Simulation summary

We ran r2SCAN meta-GGA on Zr5SiBi3 in P63/mcm and found that its compression modulus is 109 GPa.
We ran r2SCAN+rVV10 on Nb3SeI4Cl3 in P3m1 and found that its CBM effective mass is 2.60 m0.